Formula & Symmetry & Method & Formation energy from the elements [eV/atom] & expt. \\
\hline
CaMgGe & Pnma & DFT-r2SCAN & -0.67 & - \\
orthorhombic Pd₂Cu₅ & #65 & r²SCAN+rVV10 & -0.10 & - \\
antiperovskite Ni₃InN & - & DFT-PBEsol & -0.17 & - \\
tetragonal ordered Ba₀.₈₇₅Sr₀.₁₂₅Cu₂O₂ & #121 & r²SCANh & -1.52 & - \\
Cd2GeAs4 & Pnma & DFT-r2SCAN & -0.15 & - \\
tetragonal Pb₃Ti₂O₇ & #139 & DFT-r2SCAN & -2.26 & - \\
cubic AlTi₁₅N₁₆ & #229 & DFT-r2SCAN & -1.89 & - \\
beta-gallium sesquiselenide & - & HSEsol & -0.70 & Ga2Se3 (phase not stated): formation enthalpy = -405.85 kJ/mol, or -0.84127 eV/atom (298 K) \\
VMoO2 & Pc & r²SCAN+U+rVV10 & -1.75 & - \\
1T-iridium ditelluride & - & r²SCAN+rVV10 & -0.30 & - \\
tetragonal ScNi₄P₃ & #123 & DFT-r2SCAN & -0.83 & - \\
Nd8MnGa7O24 & P-1 & r²SCAN+U & -3.00 & - \\
triclinic Zn₁₅BeGa₈O₁₆N₈ & #1 & B3LYP & -1.30 & - \\
MnGe2Se4 & P-1 & r²SCAN+rVV10 & -0.40 & - \\
cubic Hg₃BeTe₄ & #215 & r²SCAN+rVV10 & -0.21 & - \\
rhombohedral Mg₈Sc₁₅AlO₃₂ & #166 & PBE0 & -3.42 & - \\